baddeleyite (ZrO2), Nb_Zr-V_O complex, charge +2, spin 1/2, on the O site with 3 Zr at a mean 2.09 Å, about C1 symmetry, nucleus: Nb with 6 O at 1.93 to 2.24 Å, part of the defect and with the most spin
functional: HSE06 hybrid DFT
remark: transition-metal guests' couplings missed their lab check; much of the isotropic part may be the PAW potential's error; the PAW potential put a test molecule's isotropic part far off; the orbital term is left out, and may be large
isotropic ⁹³Nb hyperfine coupling a: 91.3 MHz

monoclinic HfO2 (P21/c), Nb on Hf's site next to Zr on Hf's site, charge -1, spin 1, about C1 symmetry, nucleus: Nb with 7 O at 2.11 to 2.28 Å, part of the defect and with the most spin
functional: PBEsol on HSE06 geometries
remark: transition-metal guests' couplings missed their lab check; much of the isotropic part may be the PAW potential's error; the PAW potential put a test molecule's isotropic part far off; the orbital term is left out, and may be large
isotropic ⁹³Nb hyperfine coupling a: -135 MHz